crystal; system; method; remark; result
Al vacancy near the heterointerface of Al0.25Ga0.75N grown pseudomorphically on GaN(0001); 3.5 Å into the Al0.25Ga0.75N from interface 2, the N face, (000-1), of GaN against Al0.25Ga0.75N, at a site bonded to 4 N; HSE06 hybrid DFT; "one site in one model; a metastable level; the defect moves or rebonds away from this site; a broken-symmetry spin state; this method missed its lab check; includes rebonding"; "vertical transition level relative to the valence band maximum of GaN, q = +2 → +1 1.97 eV; relaxation energy after the vertical transition from charge +2 to +1 1.01 eV; ΔQ between the relaxed geometries of charge states +2 and +1 12.0 amu^½ Å"
a Ga vacancy near the interface of HfO2 on GaN(0001); 6.1 Å into the GaN from interface 1, the Ga face, (0001), of GaN against HfO2, at a site bonded to 4 N; HSE06 hybrid DFT; "one site in one model; a metastable level; the defect moves or rebonds away from this site; this method missed its lab check; includes rebonding"; "vertical transition level relative to the valence band maximum of GaN, q = +3 → +2 2.60 eV; relaxation energy after the vertical transition from charge +3 to +2 1.37 eV; vertical transition level relative to the valence band maximum of GaN, q = +2 → +3 -0.18 eV; relaxation energy after the vertical transition from charge +2 to +3 1.40 eV; ΔQ between the relaxed geometries of charge states +3 and +2 18.3 amu^½ Å"